First-principles data

According to DFT (PBE), orthorhombic HfTi3Se5O3 in Pmm2 (on the lattice of HfTa3Se5O3) has a density of states within about 0.4 eV of the Fermi energy of 0.297 states/eV per atom.

According to PET-OMat-S (machine-learned potential), orthorhombic Ga2TeS in Ima2 (+1.5% biaxial strain in the (001) plane) has an E(ε) − E(0) of 1.093 meV/atom and an average in-plane normal stress (+ tensile, − compressive) of 0.481 GPa.

According to PBE+D3(BJ), rock-salt InAs in Fm-3m (remark: doubtful: it includes the strain energy of another functional's geometry) has an energy difference ΔE with respect to the zincblende phase of 116.0 meV/atom.

At the DFT (PBEsol) level, a 2D form of Y2Se3 shows a conduction band minimum below the vacuum level of 4.7 eV.